Computed values

short-circuited bottom SrRuO3(001) (SrO-terminated) / tetragonal P4mm BaTiO3(001) / top Au(001) capacitor, 17 cation planes ending in TiO2, cubic perovskite SrRuO3 and fcc Au electrodes coherently matched to the film, abrupt single-domain model, P pointing from the top interface toward the bottom, plane 1 next to the top interface; r²SCAN+rVV10 (remark: not checked against measurements); out-of-plane polar displacement of cations relative to anions in cation layer 13 0.14 Å; out-of-plane polar displacement of cations relative to anions in cation layer 14 0.12 Å; out-of-plane polar displacement of cations relative to anions in cation layer 15 0.14 Å; out-of-plane polar displacement of cations relative to anions in cation layer 16 0.13 Å; out-of-plane polar displacement of cations relative to anions in cation layer 17 0.10 Å